Computed values

BLYP run on Pd₈Ta (100) surface (I4/mmm), 12.4 Å slab finished: work function φ = 4.3 eV
MS1 run on Ga₃Pd (100) surface (Cmcm), 8.5 Å slab finished: work function φ = 4.0 eV
r2SCAN run on MoTa₅ (100) surface (C2/m), 19.6 Å slab finished: work function φ = 3.8 eV
r2SCAN+rVV10 run on RuCoGa2 (Fm-3m), (110) surface, 8.3 Å film finished: work function φ = 4.9 eV
r2SCAN+SOC run on Zr2ZnN (R-3m), (11-20) surface, 6.5 Å film finished: work function φ = 3.1 eV
HSE06 run on Ni₂PtRu (100) surface (I4̄m2), 3.6 Å slab finished: work function φ = 4.9 eV
LDA run on MgSr₂Zn (110) surface (P4/mmm), 13.7 Å slab finished: work function φ = 2.9 eV
r2SCAN+rVV10 run on AuNi₃Sn₃ (010) surface (Cm), 4.0 Å slab finished: work function φ = 4.7 eV
r2SCAN+D4 run on AlCu₅ (101̄0) surface (P6̄2m), 7.6 Å slab finished: work function φ = 4.5 eV
r2SCAN+D3(BJ)-ATM run on ScZn₃Zr (010) surface (Cmcm), 12.7 Å slab finished: work function φ = 3.1 eV
PBEsol run on Ga₄Mg₃Zn (100) surface (Immm), 6.0 Å slab finished: work function φ = 3.4 eV
r2SCAN+SOC run on Ag2H2F5 (Immm), (010) surface, 9.6 Å film finished: work function φ = 7.3 eV
HISS run on Ca₂GeIn₂Sr (010) surface (Cmcm), 5.8 Å slab finished: work function φ = 2.8 eV
PBEsol run on Cd₂SSe (001) surface (Pmmn), 7.8 Å slab finished: work function φ = 5.0 eV
vdW-DF3-opt2 run on CaSc4Pd5 (P4/mmm), (110) surface, 9.4 Å film finished: work function φ = 3.6 eV
optB88-vdW run on As₂Ta (001) surface (I4/mmm), 8.5 Å slab finished: work function φ = 5.0 eV